DFT results

A Zn atom (bonded to 4 O at 1.93 to 2.05 Å) in amorphous-phase InGaZnO$_4$ (defect-free, melt-quenched sample 7) was studied in r²SCAN (remark: such values missed their lab check; a learned potential made the glass), where its C_Q(⁶⁷Zn) equals 28.4 MHz and its electric field gradient asymmetry parameter equals 0.24.
Within r2SCAN+rVV10, the short-circuited Ru(0001)/Pca2_1-Hf$_{0.5}$Zr$_{0.5}$O$_2$(111)/Ru(0001) heterostructure (6 cation planes thick, ordered alloy, hcp Ru strained to fit the film, abrupt single-domain model, polarization counted from cubic fluorite, with 1 O added for each outermost cation at its top interface, polarized toward the top interface, at the interface that the polarization points toward) (remark: not checked against measurements) is found to have an interface distance d from the film's terminal cations to the electrode's first atomic layer of 3.47 Å, a buckling of the interfacial electrode plane of 0.18 Å, a total Bader charge in the interface-side half of the electrode slab of 6.66 e/nm², an average net Bader charge of the outermost O in the film of -1.13 e and a signed distance from the film's outermost cation plane to its outermost oxygen atom (outward positive) of 2.24 Å.
Within r2SCAN on r2SCAN+rVV10 geometries, a C atom (in C4H12N2Sn; bonded to 3 H and N; C-N 1.46 Å; one of 3 alike) of the adsorbed product of the step O-Sn(NMe2)3* + H → O-Sn(NMe2)2* + HNMe2 (earlier: Sn(NMe2)4 binds at O-H and loses NMe2 as HNMe2) on α-cristobalite SiO$_2$ (101) with silanol number α$_{OH}$ = 4.9 nm⁻² (single silanols) (surface coverage 0.61 nm⁻²) (remark: the product may have lower forms) is found to have a Bader effective charge of carbon in the ground state of 0.34 e, a net Bader charge of the core-ionized carbon atom, core-hole charge included of -0.78 e, an increase in the adsorbate's Bader electron population with the core hole (an overestimate of the charge transfer) of 0.09 and a max–min spread in initial-state C 1s chemical shifts among like atoms of 0.21 eV.
near-interfacial V_O in an amorphous Al$_2$O$_3$/InGa$_3$Zn$_2$O$_8$ bilayer, both layers amorphous (z = 4.0 Å into a-InGa$_3$Zn$_2$O$_8$ (z = 0 at interface 1), bonding neighbors: 2 Ga, 1 In) was studied in HSE (remark: one site in one model; shallow levels aren't counted; a nearby site is lower; a lower state of another sort isn't counted; a lower structure may be missing), where its stable charge state at the a-InGa$_3$Zn$_2$O$_8$ VBM equals 2 e and its q at E$_F$ = E$_{CBM}$ of amorphous InGa$_3$Zn$_2$O$_8$ equals 0.00 e.
The reaction Zr(dmae)2* + 2 F* → Zr vacancy + ZrF2(dmae)2(g) (dmae = 2-dimethylaminoethoxide) at a top Zr atom (originally bonded to 6 F) on β-ZrF$_4$ (100) surface (1.54 nm² supercell) was studied in r2SCAN+rVV10 (remark: not checked against measurements; a state may be metastable), where its energy change on desorption of the etch product equals 4.11 eV.
Within rev-vdW-DF2, SiF$_2$I adsorbed on CsCl-type RuSi(110) with Ru/Si termination is found to have a d$_{min}$(Si–Ru), adsorbate Si to surface Ru of 2.34 Å, a d$_{min}$(I–Ru), adsorbate I to surface Ru of 2.80 Å, a d(F–Si) in the adsorbate of 1.61 Å and a d(Si–I) in the adsorbate of 2.65 Å.
The reaction O-H* + WF6 → O-WF5* + HF on O-terminated TiN(111) with 1 ML O on the sites of the next N layer and H on 1/3 of the O atoms (surface cell area 0.93 nm²) was studied in RPBE//r2SCAN+rVV10 (remark: not checked against measurements), where its energy of the adsorbed products relative to the separated reactants equals 0.68 eV, its reaction energy including product desorption, relative to the separated reactants equals 0.69 eV and its byproduct desorption energy, E$_{des}$ equals 0.00 eV.
the gas-phase dissociation InMe(tBu) → InMe + tBu was studied in CCSD(T)//ωB97X-D3(BJ) (remark: not checked against measurements), where its BDE(0 K) equals 0.69 eV.
Within scalar-relativistic r2SCAN, the C–Kr pair (neutral atoms, isolated) (head-on impact, CM-frame energies, lowest electronic state obtained) (remark: not checked against measurements) is found to have an apsis of the collision at 1000 eV of 0.3861 Å and an apsis of the collision at 3000 eV of 0.2378 Å.
Within r²SCAN, a Zn atom (bonded to 5 O at 1.93 to 2.31 Å) in amorphous mixed oxide of indium, gallium and zinc in the atomic proportions 4:1:1 (defect-free, melt-quenched sample 1) (remark: such values missed their lab check; a learned potential made the glass) is found to have a C_Q(⁶⁷Zn) of -20.3 MHz and an electric field gradient asymmetry parameter of 0.32.
Within RPBE, the (33$\bar{6}$4) twin boundary in TaN of WC structure type (remark: not checked against measurements; a lower structure may exist) is found to have a grain boundary formation energy of 2.975 J m-2.
Intact adsorbed HfCl4 on pristine AlN (10$\bar{1}$0) facet (surface coverage 1.08 nm⁻²) was studied in r2SCAN on r2SCAN+rVV10 geometries, where its vacuum-level shift upon adsorption (vs. the adsorbate-free surface) equals 0.25 eV.
One H2 molecule in amorphous SiOCN with 11% H (modelled as Si40O40N18C10H14) (at one cell's bottleneck, in a ring of 9 Si, 6 N and 3 O atoms, centred 1.67 Å from the nearest atom of the undisturbed glass, closest contact H to H 1.83 Å) was studied in r2SCAN+rVV10 (remark: not checked against measurements; the glass is a bond-switching model), where its permeation barrier (highest point on the lowest-barrier path through the glass, relative to the free gas) equals 0.23 eV, its energy barrier for diffusion along the easiest path through the glass (highest point minus lowest-energy site) equals 0.37 eV and its permeation-barrier zero-point correction ΔE$_{ZPE}$ equals 0.13 eV.
Migration of the F interstitial in alpha-Al$_2$O$_3$ in #167 (path: the lowest for long-range travel within one plane, charge +1) was studied in r²SCAN (remark: not checked against measurements), where its diffusion energy barrier equals 1.91 eV.
Within DD-r2SCAN, Ti on Ga's site next to interstitial O in β-Ga2O3 in C2/m (in its lowest form at each charge) (remark: the pair may not be bound; not checked against measurements) is found to have a charge-state transition level (+/2+) referenced to the VBM of 1.36 eV, a linear pressure coefficient of ε(+2/+1) − E$_{VBM}$ of -9 meV/GPa and a rate of change with pressure of E$_C$ − E$_T$ for the (+2/+1) level of 53 meV/GPa.
the gas-phase protolysis Pt(CH3)2(cod) + HCl → Pt(CH3)(cod)Cl + CH4 (cod: 1,5-cyclooctadiene) was studied in ωB97X-D3(BJ), where its Pt–C bond distance (reacting bond, first reactant) equals 2.06 Å, its Mayer bond order of the first reactant's reacting platinum–carbon bond equals 0.93, its net charge on the Pt atom in reactant 1 by Hirshfeld partitioning equals 0.36 e, its reacting H-Cl bond distance in reactant 2 equals 1.28 Å and its BO_Mayer(H–Cl) of the reacting bond in reactant 2 equals 0.99.
Within r2SCAN+rVV10, a C atom (bonded to 2 H and 2 C; one of 2 alike) of intact adsorbed (benzene)(1,3-cyclohexadiene)ruthenium on Mo(110) surface with a 1/2 ML (2×1) oxygen overlayer in threefold sites (surface coverage 0.89 nm⁻²) (remark: partly dissociated, with a bond stretched by over 18%; at best metastable, as a reacted form is lower) is found to have a smallest bond length d(C–H) of 1.09 Å, a length of the longest carbon–hydrogen bond of 1.10 Å, a length of the shortest carbon–carbon bond of 1.52 Å, a longest C–C bond of 1.54 Å and a height above the topmost non-hydrogen atom of the adsorbate-free surface of 4.4 Å.
Within PBE0-D3(BJ)//ωB97X-D3(BJ), the dissociation of CHClBrI into CHClBr and I in the gas phase (remark: not checked against measurements) is found to have a BDE(0 K) of 1.83 eV.
the Pt(O$_2$CH)⁺ + O$_2$CH⁻ channel in the electron-impact ion-pair dissociation of gas-phase Pt(O$_2$CH)$_2$ was studied in B2GP-PLYP-D3(BJ)//ωB97X-D3(BJ) (remark: not checked against measurements), where its thermochemical threshold at 0 K equals 9.77 eV.
An In atom (neighbours O at 2.06, 2.12, 2.21, 2.23, 2.28 and 2.57 Å; nearest metal In at 3.18 Å; 4.34 Å from the defect) at an O vacancy (charge +1; the missing O was bonded to 4 In; nearest metals In at 2.0 Å, In at 2.3 Å, In at 2.4 Å, In at 2.6 Å and In at 3.7 Å) in amorphous mixed oxide of indium, gallium and zinc in the atomic proportions 5:1:3 was studied in HSE06 on r2SCAN geometries (remark: not checked against measurements; a learned potential made the glass; it may ionize in a larger cell; this method's Ga and In couplings were 30 to 70% too small in two measured radicals; the isotropic part lacks core polarization; this form is never the stable one in HSE06), where its isotropic hyperfine constant A$_{iso}$ of ¹¹⁵In equals 121 MHz, its ¹¹⁵In HFCC (smallest-magnitude principal component) equals 119 MHz, its intermediate-magnitude principal value of the ¹¹⁵In hyperfine tensor equals 119 MHz and its principal value of A(¹¹⁵In) with the largest magnitude equals 124 MHz.
Within ωB97M-V//ωB97X-D3(BJ), gas-phase elimination of atomic chlorine from Zn(GeH$_3$)Cl⁺ yielding Zn(GeH$_3$)⁺ (remark: not checked against measurements) is found to have a 0 K dissociation energy of 1.62 eV.
the reaction CCHCHCHCCHC* → CHCCHCHCHC* + C* on Rh(211) was studied in rev-vdW-DF2 (remark: this method missed its lab check), where its forward barrier E$_a$,fwd, referenced to the adsorbed reactant equals 1.26 eV.
An As-for-O substitution in m-HfO$_2$ (O sublattice position coordinated by 3 Hf atoms, mean separation 2.08 Å, total spin magnetization 0 μB (charge state +5), 1 μB (charge state +4), metastable state of the +4 defect) was studied in HISS (remark: it has rearranged away from the named sites; one charge is never the lowest (negative U); such values missed their lab check), where its vertical luminescence energy for conduction-band electron capture, initial defect charge +5 equals 1.98 eV and its vertical electron photoionization energy of the defect in charge state +4 equals 5.72 eV.
The reaction Ga* + 3 F* + Sn(acac)2(g) → Ga vacancy + GaF2(acac)(g) + SnF(acac)(g) at a top Ga atom (originally bonded to 5 F) on GaF3(01-12) at its fivefold site (2.01 nm² cell) was studied in HSE06-D3(BJ)//r2SCAN+rVV10 (remark: r2SCAN+rVV10 missed its lab check on which materials etch), where its energy of the overall reaction per atom removed equals 2.93 eV.
the Pd–Hf pair (neutral atoms, isolated) (lowest state found, referenced to the free atoms) was studied in scalar-relativistic PBE0 (remark: not checked against measurements; lacks spin-orbit coupling, which matters here), where its interatomic potential energy U(r) at r = 1.8 Å equals 1.091 eV, its interatomic potential energy U(r) at r = 2 Å equals -1.888 eV and its interatomic potential energy U(r) at r = 2.2 Å equals -2.751 eV.
the Ni-on-Al substitutional defect at a CsCl-type NiAl Σ5 (310)[001] symmetric tilt CSL boundary (boundary loaded with 3.86 solute atoms per nm²) was studied in PBEsol + Landauer transport (remark: the same calculation in r2SCAN missed its lab check on pure metals' clean boundaries; may not be converged), where its solute contribution to the specific grain boundary resistance equals 0.037 fΩ m², its ASR (area-specific resistance) equals 0.593 fΩ m², its electron reflection coefficient R (mean) equals 37.4 % and its Landauer conductance divided by cross-sectional area equals 0.6300 ×10¹⁵ S/m².
Within a collision-limit estimate on PBE0-D3(BJ), the gas-phase reaction CHF3 → CF3 + H (remark: not checked against measurements) is found to have a log10 of an upper bound on the high-pressure rate constant in s⁻¹ at 200 °C of -30.0, a log10 of an upper bound on the high-pressure rate constant in s⁻¹ at 300 °C of -21.8 and a log10 of an upper bound on the high-pressure rate constant in s⁻¹ at 400 °C of -16.0.
Within B3LYP-D4/C-PCM with no outer waters, [CoCl$_5$(H$_2$O)]2- in aqueous media (S = 0 state in an octahedral environment) (remark: a closed shell was kept, though an open one is lower; a species may have a lower form) is found to have a shortest bonded Co–Cl distance of 2.261 Å, a longest bonded Co–Cl distance of 2.325 Å and a r(Co–O$_{water}$) of 2.018 Å.
HCOOH/Si(111):CH$_3$, with each top-layer Si bonded to a single CH$_3$ (molecular adsorbate, areal density 0.87 nm⁻²) was studied in r2SCAN+rVV10 (remark: not checked against measurements), where its E$_{ad}$ (negative values indicate attraction to the surface) equals -0.23 eV.
Within ωB97M-V//ωB97X-D3(BJ), the dissociation of Ga(GeH$_3$)Cl$_2$⁻ into Ga(GeH$_3$)Cl and Cl⁻ in the gas phase (remark: not checked against measurements) is found to have a 0 K dissociation energy of 2.17 eV.
polar orthorhombic (Pca21) ZrO2 with Mg on 3.12% of the cation sites and compensating vacancies on 1.56% of the O sites (clamped to the polar phase's (111) plane at +3% biaxial strain, in its own lowest orientation, one quasi-random Zr31MgO63 cell) was studied in r2SCAN+rVV10 (remark: the best-oriented polar phase is strongly distorted), where its average Bader charge of Mg equals 1.77 e, its average Bader charge of Zr equals 2.69 e and its average Bader charge of O equals -1.35 e.
the formation of the WH⁺/F⁻ ion pair in electron collisions with free WHF molecules was studied in B2GP-PLYP-D3(BJ)//ωB97X-D3(BJ) (remark: not checked against measurements), where its thermochemical threshold at 0 K equals 10.23 eV.